With r²SCAN+U, we obtain for Mn4O9Ta2 (P-3c1, No. 165) (for T = 300 K) a frequency below which heat is carried in 100 nm grains (50%) of 68 cm-1 and a frequency below which heat is carried in 100 nm grains (90%) of 185 cm-1.
With r2SCAN, we obtain for CuZn2MnS4 (I-42m) (at 300 K) a frequency below which heat is carried in 100 nm grains (50%) of 61 cm-1 and a frequency below which heat is carried in 100 nm grains (90%) of 125 cm-1.